{"compound": "NaLiSb₂F₁₂", "space_group": "R-3m", "system": "ε_biax = -0.8% in the (10-10) plane", "method": "RPBE", "remark": "doubtful", "hole effective mass m_h* harmonically averaged over directions [m0]": 4.927}
{"compound": "Ga₂AlAs₃", "space_group": "Imm2", "system": "(001) in-plane biaxial strain of +2%, no out-of-plane cell relaxation", "method": "PBEsol+D3(BJ)", "hole effective mass m_h* harmonically averaged over directions [m0]": 0.113, "strain energy E_s [meV atom⁻¹]": 9.118, "mean biaxial stress (tension positive) [GPa]": 3.142}
{"compound": "TiSiO4", "space_group": "P2", "method": "r2SCAN meta-GGA", "remark": "doubtful", "hole effective mass m_h* harmonically averaged over directions [m0]": 2.254}
{"compound": "Sc5B2N7", "space_group": "R3m", "method": "DFT-LDA", "hole effective mass m_h* harmonically averaged over directions [m0]": 4.599}